TaNb3AsSb3 [Pmm2] was studied in r2SCAN, where its formation energy per atom equals -0.29 eV per atom. hexagonal BiBaLi [P6_3/mmc, hexagonal] was studied in SOGGA11-X, where its calculated direct gap E_g,dir equals 2.395 eV. rhombohedral TlAg2NaCl6 [R3, rhombohedral] was studied in HSE06, where its mean atomic volume equals 25.5 Å³ per atom. Within PBEsol+SOC, tetragonal CoAg4 [I4/m, tetragonal] is found to have a magnetization M of 0.33 Bohr magnetons per atom.